First-principles data

Ba4LaS5 (space group I4/m, no. 87) by r²SCAN+rVV10 -> density of states at the Fermi energy 0.26 per eV per atom
SrMg2Pd2Sn2 (space group R-3m, no. 166) by r2SCAN -> density of states at the Fermi energy 0.41 per eV per atom